Calculated properties

We ran r²SCAN on the (N_P–Va_P) defect complex in zinc-blende InP (q = +3) and found that its Bader atomic charge at a single In site (distance to defect centre: 1.7 Å) is 0.93 e, its average Bader charge of 2 In atoms 3.1 Å from the defect center is 0.97 e, its average Bader charge of 3 P atoms 3.5 Å from the defect center is -0.81 e, its average Bader charge of 2 In atoms 3.8 Å from the defect center is 0.76 e, its Bader atomic charge at a single In site (distance to defect centre: 4.2 Å) is 0.93 e and its average Bader charge of 2 P atoms 4.6 Å from the defect center is -0.81 e.

We ran PBEsol on r²SCAN geometries on Ru diffusion by exchange with a vacancy in intermetallic Ni2Al3 [P-3m1] (substituting for Ni, as a complex with a vacant Ni site) (remark: not checked against measurements) and found that its impurity–vacancy binding energy (positive if attractive) is 0.10 eV.

We ran r²SCAN on B at a vacancy trap on the N sublattice of Ti2AlN (titanium aluminum nitride) [P63/mmc] (B in 6-fold Ti coordination) (remark: not checked against measurements) and found that its Eb of interstitial B to the vacancy (no ZPE, Eb > 0 for attraction) is 2.83 eV and its vacancy trapping energy of interstitial boron with zero-point correction (positive when trapping is favorable) is 2.79 eV.

When the band of the S-H stretch of SH bonded to Mo (one mode per cell) at the reacting site after the step O-MoCl4* + H2S → O-MoCl3(SH)* + HCl (earlier: MoCl5 binds at O-H and loses Cl as HCl) on SiO2(101) (α-cristobalite, 4.9 single silanols/nm²) (lateral cell size 1.6 nm²) is calculated with r²SCAN+rVV10 (remark: not checked against measurements; the product may have lower forms), the infrared intensity per cell for polarization perpendicular to the surface is 0.0 km/mol.

We ran LAK on r²SCAN geometries on an O atom (bonded to 3 In and 1 Zn; 2.83 Å from the defect) at an O vacancy (charge 0; the missing O was bonded to 3 In; nearest metals In at 1.7 Å, In at 1.8 Å, In at 2.1 Å, In at 3.5 Å and In at 3.8 Å) in amorphous In-Zn oxide (In:Zn = 5:1) (remark: such values missed their lab check; a learned potential made the glass; it may ionize in a larger cell) and found that its ¹⁷O quadrupolar coupling constant C_Q is -2.90 MHz.

We ran r²SCAN on HSE06 geometries on the (Sc_Zr–Sc_Zr) defect complex in monoclinic ZrO2 [P21/c] (charge -1, spin 1/2, about C1 symmetry, nucleus: Zr with 7 O at 2.05 to 2.24 Å, 2.24 Å from the atom with the most spin) (remark: this charge is never the stable one; the isotropic part lacks core polarization; in a test radical the isotropic part was over 25% off the all-electron value) and found that its b(⁹¹Zr) (axial hf coupling, A∥ = a + 2b) is 0.52 MHz.

When AsH3 at the mono-H-terminated Si(110) surface, one H per topmost Si (molecular adsorption, coverage 0.80 nm⁻²) is calculated with ωB97M-V//r²SCAN+rVV10 (remark: not checked against measurements), the adsorption energy (negative if bound) is -0.17 eV.

When Hf(NEtMe)4 adsorbed on bare GaN(10-10) (molecular adsorption, coverage 0.55 nm⁻²) is calculated with HSE06-D3//r²SCAN+rVV10 (remark: not checked against measurements; partly dissociated, with a bond stretched by over 18%), the adsorption energy (negative if bound) is -4.88 eV.

When In_Hf near the a-HfO2/a-InGa3Zn2O8 interface (at a depth of 0.6 Å in amorphous HfO2 from interface 2, 6-fold coordinated by O) is calculated with r²SCAN (remark: one site in one model; includes a wider rearrangement of the stack; involves a charge at which the stack's own anions bond to each other; not converged with the cell's size; the same calculation in HSE06 missed its lab check), the U_eff (q = 0) is -0.74 eV.

We ran HSE06-D3(BJ)//r²SCAN+rVV10 with a ωB97M-V cluster correction on the etch step (*Ge)(*GeH)2GeBr + H2O(g) → (*Ge)(*GeH)GeBr(OH) + *GeH2 (H2O breaking the Ge-Ge chain bond) on Ge(110), with one H on each top Ge atom (1.36 nm² cell) (remark: r2SCAN+rVV10 missed its lab check on barriers) and found that its forward barrier from the adsorbed state is 2.78 eV, its transition-state energy relative to the separated reactants is 2.57 eV and its Ea,rev is 1.30 eV.

When F on O's site next to a vacancy of Zr in ZrSiO4 [I41/amd] (charge 0, spin 1/2, about C1 symmetry, nucleus: Zr with 8 O at 1.98 to 2.41 Å, 2.41 Å from the atom with the most spin) is calculated with DD-PBE0 on HSE06 geometries (remark: this charge is never the stable one), the quadrupole interaction constant eQV_zz/h for zirconium-91 is -48.0 MHz and the atomic spin population (Voronoi partitioning) is -0.008 electrons.

When the gas-phase protolysis WO2Cl2 + CH3CH2OH → WO2(CH3CH2O)Cl + HCl is calculated with PBE0-D3(BJ)//ωB97X-D3(BJ) (remark: the same calculation in ωB97M-V missed its lab check on activation energies), the enthalpic barrier at 298 K from infinitely separated reactants along the singlet reaction path is 9.1 kJ mol⁻¹.